Calculated properties

Ta (Im-3m), S on Ta's site at the 1/2⟨111⟩ edge dislocation, Burgers vector 1/2⟨111⟩, line along ⟨112⟩, glide plane (110), one defect per 8.0 Å of line; DFT-PBEsol; S nearest-neighbour distance at the dislocation core: 2.42 angstrom; q_Löwdin(S) at the dislocation core: 0.08 e; distance of the lowest-energy site from the dislocation core centre: 1.6 angstrom; Voronoi excess volume of its most favourable core site before segregation: -3.3 %